Calculations on Au1 Ga1 La1 Zn2 (I4mm, No. 107) with GGA-PBEsol yield a formation energy of -0.55 eV per atom.

Calculations on Co4 Pt1 Ti1 (F-43m, No. 216) with r²SCAN (remark: doubtful) yield a formation energy of -0.31 eV per atom.

With RPA@r²SCAN, we obtain for Ca2 Cd1 O3 (P-3m1, No. 164) a formation energy of -2.59 eV per atom.

Calculations on ordered SrMgZnSi1.5Ge0.5 (C2, No. 5) with GGA-PBEsol yield a formation energy of -0.36 eV per atom.

Calculations on La2CN2O2 (P-3m1) with LDA (remark: doubtful: it includes the strain energy of another functional's geometry) yield a formation energy of -2.35 eV per atom.

With PET-OMAD-S (machine-learned potential), we obtain for C1 Mg1 Ti1 Zr2 (P4/mmm, No. 123) a formation energy of -0.39 eV per atom.

With HSE, we obtain for Sr2Ir2GaSn (P4mm) (remark: doubtful: it includes the strain energy of another functional's geometry) a formation energy of -0.57 eV per atom.

Calculations on SrAuZn2Ga (Imm2) with r²SCAN+SOC yield a formation energy of -0.47 eV per atom.

With HSE, we obtain for ordered Mg0.6Zn0.4S0.6Se0.4 (Cm, No. 8) a formation energy of -1.25 eV per atom.

With r²SCAN, we obtain for YInCu2Te4 (P2/m) a formation energy of -0.62 eV per atom.

Calculations on Al2 B1 Ga2 P5 (R3m, No. 160) with PET-OMAD-S (machine-learned potential) yield a formation energy of -0.32 eV per atom.

Calculations on Br3 Cl1 F4 Rb2 Sc2 (I4mm, No. 107) with r²SCAN yield a formation energy of -3.11 eV per atom.